* oxygen interstitial near the interface between monoclinic HfO2(001) and amorphous SiO2, z = 0.1 Å into a-SiO2 (z = 0 at interface 2), nearest bonded atoms 2 Si at q = 0 and 2 Si at q = -2: DFT-r2SCAN (remark: one site in one model; shallow levels aren't counted; includes a wider rearrangement of the stack; the defect moves or rebonds away from this site; its depth differs with its charge) preferred charge state with EF at the top of the valence band of monoclinic HfO2 0.00 e, stable charge with the Fermi level at the CBM of monoclinic HfO2 -2 e